DFT results

1. NiHf(BO3)2 (R-3, no. 148), neutral oxygen monovacancy: r2SCANh change of the net moment by a vacancy 0.00 μB
2. Mg3Co4Al8 (Fm-3m, no. 225), neutral cobalt monovacancy: DFT-r2SCAN change of the net moment by a vacancy -2.15 μB